Simulation summary

[r2SCAN] Cl diffusion along the Σ13 (320)[001] symmetric tilt grain boundary in fcc Cu (remark: this method missed its lab check): solute segregation energy from the preferred site in bulk copper (negative for binding) = -1.28 eV